First-principles data

compound; case; method; remark; gallium-69 contact hyperfine constant [MHz]; axial hyperfine coupling constant b of ⁶⁹Ga (with A∥ = a + 2b) [MHz]
GaN (gallium mononitride); Cr atom occupying a Ga lattice site, charge 0, spin 3/2, about C1 symmetry, nucleus: Ga with 4 N at 1.94 to 1.96 Å, 3.16 Å from the atom with the most spin; PBEsol on HSE06 geometries; the isotropic part lacks core polarization; 25.9; 1.05